HSE06 run on cubic La2CaO4 [Fd-3m, no. 227], neutral calcium monovacancy, 28-atom cell finished: net spin moment of the cell = 2 μB
HSE06 run on Ca2AuGa [Fm-3m], (110) surface, 10.2 Å film (remark: doubtful: it includes the strain energy of another functional's geometry) finished: surface energy = 0.65 J/m2
PET-OMat-S (machine-learned potential) run on tetragonal Bi2InY [P4/mmm, no. 123] (remark: without LO-TO splitting) finished: top optical phonon = 140 cm-1
HSE06 run on monoclinic CdNa6Ge2 (010) [C2/m, no. 12], 7.8 Å film finished: work function = 3.08 eV
r2SCAN+rVV10 run on trigonal Nb3TeCl7 [P-3m1, no. 164], nanosheet, 1 layer finished: hole mass (harmonic mean over directions) = 4.328 m_e
MACE-MPA-0 (machine-learned potential) run on AgCd2GaSe4 [I-42m], (100) surface, 12.0 Å film finished: surface energy = 0.46 J/m2
HSE06 run on tetragonal AuLa2LiO2Se2 [P-4m2, no. 115], neutral gold monovacancy, 32-atom cell, from the pure elements (remark: doubtful: it includes the strain energy of another functional's geometry) finished: defect formation energy = 0.64 eV
SG4 run on monoclinic Ga5InN5As [Cm, no. 8], neutral nitrogen monovacancy (site 4 of 5), 36-atom cell finished: density of states within about 0.4 eV of the Fermi level = 0.115 states/eV per atom
r2SCAN run on trigonal Zn3Se2Te [P3m1, no. 156] finished: lattice constant a = 4.110 Å, lattice constant c = 20.23 Å
PBEsol+SOC run on tetragonal Ga2Co3Fe (101) [P4/mmm, no. 123], 5.4 Å film finished: net moment = 0.89 μB/atom
PBEsol run on tetragonal Al5Ni4Ta [P4/mmm, no. 123] finished: energy of formation = -0.59 eV/atom
vdW-DF-cx run on RuIrO4 [Cmmm], Cl substituting for O (next to 2 Ir and 1 Ru), 1 in 16 (remark: doubtful: it includes the strain energy of another functional's geometry) finished: substitution energy = 2.84 eV
PBEsol+DMFT run on trigonal FeBa3Sb2O6 (10-10) [P-3m1, no. 164], 5.0 Å film (remark: not the ground state) finished: largest lasting moment of a d shell in the paramagnet = 4.409 μB, largest instantaneous moment of a d shell = 4.471 μB
PBEsol run on tetragonal AlFe2Cr [P4/mmm, no. 123], substitutional tungsten on the chromium site, 1 in 8 finished: density of states within about 0.4 eV of the Fermi level = 1.013 states/eV per atom, largest spin moment on one atom = 0.000 μB
HSE12 run on cubic AlWTi2 (110) [Fm-3m, no. 225], 4.5 Å film finished: computed band gap = 0.00 eV
PBEsol run on monoclinic In5Ni6Mg [C2/m, no. 12] finished: density of states within about 0.4 eV of the Fermi level = 0.537 states/eV per atom, shear modulus (Hill average) = 46.47 GPa, Young's modulus (Hill average) = 124.6 GPa, Poisson's ratio (Hill average) = 0.341, longitudinal speed of sound in a polycrystal = 4.637 km/s, transverse speed of sound in a polycrystal = 2.279 km/s
r2SCAN+rVV10 run on rhombohedral HgCdSeTe [R3m, no. 160], neutral mercury monovacancy, 28-atom cell, from the pure elements (remark: doubtful: it includes the strain energy of another functional's geometry) finished: defect formation energy = 2.20 eV
BEEF-vdW run on Sc2IrCo [Fm-3m], (110) surface, 8.9 Å film finished: density of states within about 0.2 eV of the Fermi level = 0.804 states/eV per atom, spin polarisation near the Fermi level = -27.48 %, largest spin moment on one atom = 0.940 μB
PBEsol+DMFT run on cubic perovskite BaNbO3 [Pm-3m] finished: largest lasting moment of a d shell in the paramagnet = 0.203 μB, largest instantaneous moment of a d shell = 1.488 μB
r2SCAN run on ZrTi3Ni8 [Immm] finished: density = 7.678 g/cm³, mean distance to the nearest neighbour = 2.499 Å, lattice constant a = 4.374 Å, lattice constant b = 7.940 Å, lattice constant c = 8.772 Å, mean distance from Ti to its 10 nearest neighbours = 2.561 Å
OFR2 run on orthorhombic Ga3Al3Co5 [Imm2, no. 44] finished: density of states within about 0.4 eV of the Fermi level = 0.474 states/eV per atom
HISS run on InCuAu, slab cut parallel to the (001) plane, about 14 Å thick (on the ordered crystal's own axes), with Pd for the outermost In finished: work function = 5.06 eV
r2SCAN+D3(BJ) run on tetragonal Ba4P2S [I41/amd, no. 141], neutral fluorine in an interstitial position, 28-atom cell (remark: doubtful: differences from other cells or methods may come from unequal k-meshes, smearings or other settings) finished: largest spin moment on one atom = 0.174 μB
PBEsol run on tetragonal CoFe6Si [P4/mmm, no. 123], substitutional antimony on the silicon site, 1 in 4 finished: substitution energy = 2.03 eV
HSE06 run on CoPt3Cu2 [Pmm2], (110) surface, 8.7 Å film finished: work function = 5.16 eV
HSE06 run on tetragonal Ti2C [I41/amd, no. 141], substitutional oxygen on the carbon site, 1 in 8 finished: density of states within about 0.4 eV of the Fermi level = 0.373 states/eV per atom
r2SCAN run on tetragonal ZnPdNbTi [P4mm, no. 99], neutral oxygen in an interstitial position, 32-atom cell, from the pure elements finished: defect formation energy = -4.68 eV
PBEsol run on Sr4ZnCdO6 [C2/m] finished: elastic Debye temperature = 383.6 K
PBEsol run on orthorhombic Au4NpLaGe4 [Cmmm, no. 65] finished: energy of formation = -0.21 eV/atom
r2SCAN+D3(BJ)-ATM run on RbSnCl3 [P21/m], (100) surface, 16.5 Å film finished: computed smallest direct gap = 3.620 eV
HSE06 run on monoclinic In2Ba2O5 [C2/m, no. 12] finished: energy of formation = -2.05 eV/atom
PBEsol run on rhombohedral Ga4BAs4Sb (11-20) [R3m, no. 160], 5.9 Å film finished: surface energy = 0.48 J/m2